Computed values

With r²SCAN+rVV10, we obtain for Sc,Ta-codoped polar orthorhombic Hf$_{0.5}$Zr$_{0.5}$O$_2$ (Pca2₁) with 6.25% Sc and 6.25% Ta on the cation sites (stress-free, one quasi-random Hf14Zr14Sc2Ta2O64 cell, uniform polarization reversal with the polar and spacer layers swapping roles) (remark: not checked against measurements; another path to the same state is lower) a transition-state energy for polarization switching, relative to the initial polar state of 87.5 meV per formula unit.
With PBE0-D3(BJ), we obtain for the gas-phase reaction Ge(CH2tBu)Cl3 → GeCl3 + CH2tBu a Ge-L bond length in the reactant (L = leaving ligand, bound through C) of 1.939 angstrom, a sum of Wiberg-Mayer bond orders to the leaving ligand of 0.88, an inverse compliance constant of the breaking bond of 248 N/m, a Σq_Bader over the atoms of the leaving ligand, reactant state of -0.19 e and an unrelaxed electronic dissociation energy of 352 kJ/mol.
Calculations on gaseous RhCp(CO)(NMe3) (name: carbonyl(cyclopentadienyl)(trimethylamine)rhodium) with ωB97M-V//ωB97X-D3(BJ) (remark: not checked against measurements) yield an ionization energy without geometry relaxation of 6.28 eV, an adiabatic ionisation energy of 6.02 eV, an adiabatic electron affinity E$_{ea}$ of 0.13 eV and a vertical detachment energy (VDE) of the anion of 1.27 eV.
With PBE0-D3(BJ)//ωB97X-D3(BJ), we obtain for the gas-phase reaction of Pt(PF$_3$)$_3$ with H$_2$ giving the oxidative-addition product PtH$_2$(PF$_3$)$_3$ (remark: the same calculation in ωB97M-V missed its lab check on transition metals' reaction enthalpies; the path may end in a higher isomer of the product) a ΔH$_{rxn}$ at 298 K of -16.7 kJ/mol.
Calculations on the reaction O-H* + SiH(NMe2)3 → O-SiH(NMe2)2* + HNMe2 (SiH(NMe2)3 = tris(dimethylamino)silane) at a full inhibitor layer of (dimethylamino)trimethylsilane (bound by SiMe3(NMe2) + H* → SiC3H9* + C2H7N; 2.8 per nm²) on amorphous SiO2 with 4.1 OH per nm² (1.45 nm² cell) with ωB97M-V//r²SCAN+rVV10 (remark: not checked against measurements; one patch of a glass that a learned potential made; the slab has a lower form) yield an E(separated products) − E(separated reactants) of 0.10 eV.
Calculations on an O atom (bonded to 3 In and 1 Zn; 3.20 Å from the defect) at interstitial H (charge -1; as a hydroxyl; nearest metals Zn at 2.6 Å, In at 2.6 Å, Zn at 3.0 Å, In at 3.0 Å and In at 3.2 Å) in amorphous In-Ga-Zn oxide (In:Ga:Zn = 5:1:3) with HSE06 on r²SCAN geometries (remark: such values missed their lab check; a learned potential made the glass; it may ionize in a larger cell; metals trap two of the electrons, and in HSE06 such forms are almost never as stable as charge +1; includes a lasting rearrangement of the glass) yield a C_Q(¹⁷O) of -2.35 MHz.
Calculations on the surface reaction ScCl$_2$_ads → ScCl_ads + Cl_ads on Al$_3$Sc(111), Al/Sc termination with harmonic transition-state theory on optB88-vdW//rev-vdW-DF2 (remark: the same calculation in rev-vdW-DF2 missed its lab check on barriers) yield a base-10 logarithm of the forward reaction rate constant in s⁻¹ at 200 °C of 3.2, a base-10 logarithm of the forward reaction rate constant in s⁻¹ at 300 °C of 4.9, a base-10 logarithm of the forward reaction rate constant in s⁻¹ at 400 °C of 6.0 and a log10 of the site-normalized backward rate constant in s⁻¹ at unit coverages, 300 °C of 12.5.
Calculations on the H-transfer step from adsorbed CH$_3$C(O)O to the Ni(111) surface, CH$_3$C(O)O* → CH$_2$C(O)O* + H* with harmonic transition-state theory on RPBE//rev-vdW-DF2 yield a base-10 logarithm of the forward reaction rate constant in s⁻¹ at 200 °C of -3.9, a base-10 logarithm of the forward reaction rate constant in s⁻¹ at 300 °C of -1.1, a base-10 logarithm of the forward reaction rate constant in s⁻¹ at 400 °C of 0.8 and a log10 of the site-normalized backward rate constant in s⁻¹ at unit coverages, 300 °C of 9.3.